DD-PBE0 on HSE06 geometries predicts that vanadium (V, which isn't a vacancy) on Ti's site in anatase TiO2 in I41/amd (charge +2, spin 1/2, about C1 symmetry) (remark: a lower, rearranged state exists) has a net spin magnetization summed over all O sites of 1.07 electrons, a net spin magnetization summed over all Ti sites of -0.04 electrons and a net spin magnetization summed over all V sites of -0.03 electrons.

PBEsol on HSE06 geometries predicts that ruthenium substituting for zirconium in monoclinic ZrO2 in P21/c, no. 14 (q = -1, S = 1/2, approximately C1 symmetry) has a net spin magnetization summed over all O sites of 0.18 electrons, a net spin magnetization summed over all Ru sites of 0.81 electrons and a net spin magnetization summed over all Zr sites of 0.02 electrons.

r2SCAN on HSE06 geometries predicts that technetium substituting for zinc in ZnO (charge state +2, total spin 1/2, point group approx. Cs) (remark: the ground state is unsure) has a net spin magnetization summed over all O sites of 0.18 electrons, a net spin magnetization summed over all Tc sites of 0.79 electrons and a net spin magnetization summed over all Zn sites of 0.03 electrons.